cell of 8 TiO2 units in the α-PbO2 structure with 2 Ti exchanged for In and 2 O for F, minimum-energy configuration among those examined, at zero applied stress
functional: r²SCAN+rVV10
remark: this method missed its lab check; these methods wrongly put other TiO2 phases below rutile; the α-PbO2-type cell's phonons weren't tested
E − E_rutile: -38.0 meV per formula unit